DFT results

- Zn₂SnSe₄ (space group I4̄, tetragonal), vanadium-on-tin substitution, 1-in-5 replacement: HSE06 hybrid DFT calculated widest gap near the Fermi level 1.552 eV, calculated gap between filled and empty levels 1.552 eV, net spin moment of the cell 1 μB, largest spin moment on one atom 1.174 μB
- Al₆Ge₅ (space group R3̄c, rhombohedral), bromine-on-germanium substitution (4-fold site), 1-in-20 replacement: r2SCAN meta-GGA calculated widest gap near the Fermi level 0.263 eV, calculated gap between filled and empty levels 0.000 eV
- ordered ZnS₀.₇₅Te₀.₂₅ (space group P4̄m2, tetragonal), neutral zinc-on-tellurium antisite defect, 32 atoms/cell: DD-r2SCANH calculated widest gap near the Fermi level 1.585 eV, calculated gap between filled and empty levels 1.585 eV
- CdInGaO₄ (space group Cm, monoclinic): MGGAC calculated widest gap near the Fermi level 1.251 eV, calculated gap between filled and empty levels 1.251 eV
- SrCaMgPAs (space group Cmc2₁, orthorhombic): M08-HX calculated widest gap near the Fermi level 3.753 eV, calculated gap between filled and empty levels 3.753 eV
- Zn₃Mo₂O₉ (space group P2₁/m, monoclinic), hafnium-on-molybdenum substitution (site 2 of 2), 1-in-4 replacement: HISS calculated widest gap near the Fermi level 2.825 eV, calculated gap between filled and empty levels 1.060 eV, net spin moment of the cell 2 μB, largest spin moment on one atom 0.588 μB
- CoC₁₄N₂H₁₈O₅ (space group Pm, monoclinic), phosphorus-on-oxygen substitution (site 1 of 5), 1-in-5 replacement: rVV10 (remark: doubtful) calculated widest gap near the Fermi level 0.705 eV
- cubic rubidium hexafluorotitanate (space group Fm3̄m, cubic), neutral titanium interstitial, 36 atoms/cell: r2SCAN meta-GGA (remark: doubtful: the run may have ended in a false, metastable or unconverged electronic or spin state) calculated widest gap near the Fermi level 4.994 eV, calculated gap between filled and empty levels 0.000 eV
- ordered In₀.₆₂₅Ga₀.₃₇₅Se₀.₅S₀.₅ (space group P1, triclinic): PBE0 calculated widest gap near the Fermi level 1.891 eV, calculated gap between filled and empty levels 1.891 eV
- lithium indium diphosphate (LiInP₂O₇) (space group P2₁, monoclinic), neutral lithium interstitial, 44 atoms/cell: GW (G₀W₀@r2SCAN) calculated widest gap near the Fermi level 3.465 eV, calculated gap between filled and empty levels 2.642 eV
- YHSe2, neutral Y vacancy in a sheet, 32-atom cell: r2SCAN+D3(BJ)-ATM calculated widest gap near the Fermi level 0.819 eV, calculated gap between filled and empty levels 0.163 eV
- IrN2 (space group P21/c), Nb substituting for Ir, 12.5% Nb: DD-RSH-CAM calculated widest gap near the Fermi level 0.644 eV, calculated gap between filled and empty levels 0.644 eV